DFT results

GaAl4Sb5 (I-4m2) by DFT (PBEsol) => effective mass of electrons 0.12 m_0
K2BaSnI6 (R3), +1.6% uniaxial strain along [11-20] by HSE06 hybrid DFT => calculated bandgap 3.61 eV
Cd3In2O6 (#160) by DD-r²SCANH => calculated bandgap 1.82 eV
BaLaNO (#160) by DFT (PBEsol) (remark: doubtful: the cell's symmetry or starting geometry may have kept it from a lower structure) => lowest optical phonon frequency at Γ (imaginary shown as negative) 52.73 cm^-1